{"compound": "amorphous InGaZnO4 quenched at 3 K/ps", "system": "Ga atom (bonded to 4 O; 3.46 Å from the defect) at an O vacancy holding two H (charge 0; as two H on metals; the missing O was bonded to 2 In and 1 Zn; nearest metals In at 2.0 Å, In at 2.1 Å, Zn at 2.2 Å, Ga at 2.9 Å and Zn at 3.3 Å)", "method": "LAK on r2SCAN geometries", "remark": "such values missed their lab check; a learned potential made the glass", "quadrupole interaction constant C_Q of the ⁷¹Ga nucleus [MHz]": 16.1}